Calculated properties

[GGA-PBEsol] In2Al2N3P (Pm): density = 4.957 g/cm³, mean distance to the nearest neighbour = 2.061 Å, lattice constant a = 5.805 Å, lattice constant b = 3.426 Å, lattice constant c = 6.007 Å, β of the conventional cell = 90.73 °
[GGA-PBEsol] cubic CdTe2 (Pa-3): mean electron mass = 0.22 electron masses
[PET-OMat-S (machine-learned potential)] cuprite-type argentous oxide (Pn-3m), at 2 gigapascals: lowest optical phonon at the zone centre (negative if imaginary) = 23.46 cm⁻¹
[GGA-PBE] KSbO3 (Pnma): calculated smallest direct gap = 0.177 eV